First-principles data

compound; symmetry; system; method; remark; overall reaction energy per removed atom [eV]
HfF4 surface with (100) orientation; -; reaction Hf* + 4 F* + 4 HBr(g) → Hf vacancy + HfBr4(g) + 4 HF(g) at a top Hf atom (originally bonded to 6 F), 1.52 nm² surface cell; r2SCAN+rVV10; this method missed its lab check on which materials etch; 4.40
β-ZrF4 (100) surface; -; reaction Zr* + 4 F* + HI(g) → Zr vacancy + ZrF3I(g) + HF(g) at a top Zr atom (originally bonded to 6 F), 1.54 nm² surface cell; r2SCAN+rVV10; this method missed its lab check on which materials etch; 3.75
crystalline ZnCl2; Pna21; etch reaction ZnCl2(s) + CH3OH(g) → ZnCl(OCH3)(g) + HCl(g); RPBE//r2SCAN+rVV10; only r2SCAN+rVV10 has a lab check's verdict; 1.46
α-AlF3(01-12) with a single AlF3 ad-unit; -; reaction Al* + 3 F* + SiI4(g) → AlF2I(g) + SiFI3(g) at the added Al atom (originally bonded to 5 F), 1.92 nm² surface cell; r2SCAN+rVV10; this method missed its lab check on which materials etch; 3.26
InF3(01-12); -; reaction In* + 3 F* + Sn(acac)2(g) → In vacancy + InF2(acac)(g) + SnF(acac)(g) at a top In atom (originally bonded to 6 F), 1.17 nm² cell; RPBE//r2SCAN+rVV10; r2SCAN+rVV10 missed its lab check on which materials etch; 2.14
fluorinated w-ZnO(10-10) (11.9 F/nm²); -; reaction Zn* + 2 F* + C2H6(g) → Zn vacancy + ZnF(C2H5)(g) + HF(g) at a top Zn atom (originally bonded to 4 F and 1 O), 1.34 nm² surface cell; rev-vdW-DF2//r2SCAN+rVV10; "r2SCAN+rVV10 missed its lab check on which materials etch; the surface is metastable, as it has a lower form"; 2.85
bulk Al2O3; R-3c; etch reaction 1/2 Al2O3(s) + 3 HCl(g) + 2 pyridine(g) → AlCl3(py)2(g) + 1.5 H2O(g) (py = pyridine); ωB97M-V//r2SCAN+rVV10; only r2SCAN+rVV10 has a lab check's verdict; -0.92
fluorinated m-ZrO2(-111) with 18.0 F/nm²; -; reaction Zr* + 4 F* + 4 SiCl4(g) → Zr vacancy + ZrCl4(g) + 4 SiFCl3(g) at a top Zr atom (originally bonded to already come out onto the surface, 6.4 Å from its site, and has 6 F), reconstructed surface, 1.33 nm² cell; rev-vdW-DF2//r2SCAN+rVV10; "r2SCAN+rVV10 missed its lab check on which materials etch; the surface has many rebuilt forms, and lower ones may exist; the surface is metastable, as it has a lower form"; 0.98
crystalline LaF3; P-3c1; etch reaction LaF3(s) + 3 HBr(g) → LaBr3(g) + 3 HF(g); r2SCAN+rVV10; -; 4.54
HfF4 surface with (100) orientation; -; reaction Hf* + 4 F* + THF(g) → Hf vacancy + HfF4(THF)(g) at a top Hf atom (originally bonded to 6 F), 1.52 nm² surface cell; rev-vdW-DF2//r2SCAN+rVV10; not checked against measurements; 1.76
adatom-bearing Cu(111); -; reaction Cu* + 2 HCl(g) + pyridine(g) → CuCl2(py)(g) + H2(g) (py = pyridine) at the added Cu atom (originally bonded to 3 Cu), 1.37 nm² surface cell; r2SCAN+rVV10; not checked against measurements; -0.97
In2O3 (bixbyite), (111) surface, no adsorbates; -; reaction In* + 3 HCl(g) + NH3(g) → In vacancy holding 3 H + InCl3(NH3)(g) at a top In atom (originally bonded to 5 O), 1.78 nm² surface cell; ωB97M-V//r2SCAN+rVV10; "not checked against measurements; the last uptake includes an O atom's return to its site"; -2.65
a-HfO2 with an areal fluorine density of 6.7×10¹⁴ cm⁻²; -; reaction Hf* + 4 F* + 3 CH3OH(g) → Hf vacancy + HfF(OCH3)3(g) + 3 HF(g) at a top Hf atom (originally bonded to 5 F and 1 O), 1.19 nm² surface cell; rev-vdW-DF2//r2SCAN+rVV10; "r2SCAN+rVV10 missed its lab check on which materials etch; one patch of a glass that a learned potential made; the surface is metastable, as it has a lower form"; 4.64
bulk MgCl2; R-3m; etch reaction MgCl2(s) + Hacnac(g) → MgCl(acnac)(g) + HCl(g) (acnac = 4-iminopent-2-en-2-olate); RPBE//r2SCAN+rVV10; only r2SCAN+rVV10 has a lab check's verdict; 1.22
crystalline NiCl2; R-3m; etch reaction NiCl2(s) + 2 HBr(g) → NiBr2(g) + 2 HCl(g); rev-vdW-DF2//r2SCAN+rVV10; only r2SCAN+rVV10 has a lab check's verdict; 1.71
amorphous AlOF model; -; reaction Al* + 3 F* + 3 HBr(g) → Al vacancy + AlBr3(g) + 3 HF(g) at a top Al atom (originally bonded to 4 F and 2 O), reconstructed surface, 1.39 nm² cell; RPBE//r2SCAN+rVV10; "r2SCAN+rVV10 missed its lab check on which materials etch; one site of one small amorphous model"; 3.63
crystalline YF3; Pnma; etch reaction YF3(s) + TMEDA(g) → YF3(TMEDA)(g) (TMEDA = tetramethylethylenediamine); HSE06-D3(BJ)//r2SCAN+rVV10; only r2SCAN+rVV10 has a lab check's verdict; 2.29
crystalline ZnF2; P42/mnm; etch reaction ZnF2(s) + PMe3(g) → ZnF2(PMe3)(g); RPBE//r2SCAN+rVV10; only r2SCAN+rVV10 has a lab check's verdict; 0.56
crystalline CoCl2; R-3m; etch reaction CoCl2(s) + 2 CH3OH(g) → Co(OCH3)2(g) + 2 HCl(g); r2SCAN+rVV10; -; 3.74
β-PbF2 (111) surface; -; reaction Pb* + 2 F* + CH4(g) → Pb vacancy + PbF(CH3)(g) + HF(g) at a top Pb atom (originally bonded to 7 F), 1.35 nm² surface cell; ωB97M-V//r2SCAN+rVV10; "r2SCAN+rVV10 missed its lab check on which materials etch; the vacancy's form may be peculiar to r2SCAN+rVV10"; 4.39
clean NiO(100); -; reaction Ni* + 2 Hacnac(g) → Ni vacancy holding 2 H + Ni(acnac)2(g) (acnac = 4-iminopent-2-en-2-olate) at a top Ni atom (originally bonded to 5 O), 1.38 nm² surface cell; rev-vdW-DF2//r2SCAN+rVV10; r2SCAN+rVV10 missed its lab check on which materials etch; -1.08
fluorinated β-phase Ga2O3(010) with 11.6 F per square nanometre; -; reaction Ga* + 3 F* + H2(g) → Ga vacancy + GaHF2(g) + HF(g) at a top Ga atom (originally bonded to 3 F and 2 O), 1.37 nm² surface cell; RPBE//r2SCAN+rVV10; "r2SCAN+rVV10 missed its lab check on which materials etch; the surface is metastable, as it has a lower form"; 2.43